First-principles data

compound; symmetry; system; method; remark; result
CrB-type niobium monoboride; No. 63; Pt_Nb, 1/14 substitution; OFR2; -; average DOS within approximately ±0.4 eV of the Fermi level 0.314 states/eV per atom
orthorhombic Cd2S5SeSn4; No. 38; -; SevenNet-l3i5 (machine-learned potential); doubtful: it includes the strain energy of another functional's geometry; energy of mixing ΔE_mix (reference states: CdSn2S3 and CdSn2Se3, both in space group I4/mmm) 2.485 meV atom⁻¹
triclinic Al3GaInSb5; No. 1; As_Sb (next to 2 Al and 2 In), 1/15 substitution; N12; -; "theoretical largest gap near E_F 0.551 eV; theoretical energy gap between occupied and unoccupied states 0.551 eV"
monoclinic tungsten trioxide; No. 14; Sc_W (site 1 of 2), 1/8 substitution; LDA; doubtful: it includes the strain energy of another functional's geometry; substitution energy E_sub 3.52 eV